Computed values

- InZr(100) slab (space group P4/mmm, tetragonal): r2SCAN+rVV10 work function 4.3 eV